{"compound": "Sr4Ca3Au2", "space_group": "C2/m", "system": "(010) surface, 6.2 Å film", "method": "PET-MAD-S 1.6 (machine-learned potential)", "surface energy γ [J/m2]": 0.54}
{"compound": "ZnCd3STe3", "space_group": "Amm2", "system": "neutral antisite Zn on the Cd sublattice (Zn_Cd) (next to 1 S and 3 Te), 32-atom cell, from the pure elements", "method": "hybrid DFT (HSE06)", "formation energy E_f [eV]": -0.02}
{"compound": "Cr4SbSe8", "space_group": "R-3m", "system": "Cl substituting for Se (3-fold site), 1 in 16", "method": "DFT-PBEsol", "lattice parameter a [Å]": 7.185, "lattice constant c [Å]": 19.68, "average bond length at the dopant site (3 nearest neighbors) [Å]": 2.490, "ΔV_atom/V_atom [%]": 0.576}
{"compound": "Ga6PAs2Sb3", "space_group": "P3m1", "system": "neutral O interstitial, 48-atom cell, from the pure elements", "method": "DFT-PBEsol", "formation energy E_f [eV]": -1.31}
{"compound": "Zn3Hf3N", "space_group": "Fd-3m", "system": "substitutional Ta impurity at the Hf site (Ta_Hf), 1 in 12", "method": "vdW-DF", "remark": "doubtful: it includes the strain energy of another functional's geometry", "ΔE_sub [eV]": 0.62}
{"compound": "Cr2LaP2", "space_group": "I4/mmm", "method": "rMS-RPBEl", "total magnetic moment per atom [μB per atom]": 0.45}
{"compound": "CuNiMg2", "space_group": "Fm-3m", "system": "(110) surface, 6.5 Å film", "method": "DFT-PBEsol", "density of electronic states g(E) within roughly 0.2 eV on either side of the Fermi level [states/eV per atom]": 0.501}
{"compound": "TaNa2RbSe4", "space_group": "I-42m", "method": "DFT (r2SCAN)", "calculated smallest direct gap [eV]": 2.381}
{"compound": "orthorhombic zinc silicon nitride", "space_group": "Pna21", "system": "substitutional Pb impurity at the Si site (Pb_Si), 1 in 8", "method": "hybrid DFT (HSE06)", "calculated largest eigenvalue gap in the neighborhood of the Fermi level [eV]": 3.688, "calculated highest occupied to lowest unoccupied eigenvalue gap [eV]": 3.688}
{"compound": "SnGe4S3Te2", "space_group": "R3m", "system": "(11-20) surface, 8.1 Å film", "method": "DFT (r2SCAN)", "remark": "doubtful: it includes the strain energy of another functional's geometry", "surface energy γ [J/m2]": 0.11}
{"compound": "PtNa2S2", "space_group": "Immm", "system": "(010) surface, 16.5 Å film", "method": "mTASK", "electron affinity χ [eV]": 4.00}
{"compound": "Ir5Co9", "space_group": "P3m1", "system": "Au substituting for Ir (site 3 of 5), 6.67% Au", "method": "DFT-PBEsol", "lattice parameter a [Å]": 2.617, "lattice constant c [Å]": 28.52, "average bond length at the dopant site (12 nearest neighbors) [Å]": 2.633, "ΔV_atom/V_atom [%]": 0.674}
{"compound": "BaNbRhO6", "space_group": "P312", "system": "(11-20) surface, 5.3 Å film", "method": "PBEsol+DMFT", "largest screened d-shell local moment in the paramagnetic phase [Bohr magnetons]": 0.000, "max. instantaneous d moment [Bohr magnetons]": 1.329}
{"compound": "Ca3AgIn2", "space_group": "P4/mmm", "system": "(110) surface, 7.8 Å film", "method": "rev-vdW-DF2", "remark": "doubtful: it includes the strain energy of another functional's geometry", "surface energy γ [J/m2]": 0.76}
{"compound": "Au2RhNb2", "space_group": "Immm", "method": "WC", "density of electronic states g(E) within roughly 0.2 eV on either side of the Fermi level [states/eV per atom]": 0.709}
{"compound": "Pt3Ti", "system": "slab model of the (100) surface, about 8 Å thick, with Ni for the outermost Pt", "method": "hybrid DFT (HSE06)", "calculated electronic band gap [eV]": 0.00}